Computed values

Mg5S3Se2 (space group I-4m2) by DFT-PBEsol -> total (electronic + ionic) dielectric constant 7.0
AgAuIn2Te4 (space group Fmm2) by DFT-PBEsol (remark: doubtful) -> total (electronic + ionic) dielectric constant 12.6
ordered Mg0.5Zn0.5Se0.25Te0.75 (space group P-4m2) by DFT-PBEsol -> total (electronic + ionic) dielectric constant 9.7
ordered MgSe0.4Te0.6 (space group I-4m2), +1.6% [001] uniaxial strain by DFT-PBEsol -> total (electronic + ionic) dielectric constant 7.8
ordered Sc0.25In0.25Ga0.5N (space group I-4), at the lattice parameters of YInGa2N4 by DFT-PBEsol -> total (electronic + ionic) dielectric constant 13.1
BiBaSbO6 (space group P312) by DFT-PBEsol -> total (electronic + ionic) dielectric constant 11.3
VNa2KO4 (space group I-42m) by DFT-PBEsol -> total (electronic + ionic) dielectric constant 7.8
Sr3Al2As4 (space group C2/c), -0.75% biaxial strain in the (100) plane by DFT-PBEsol (remark: doubtful) -> total (electronic + ionic) dielectric constant 17.2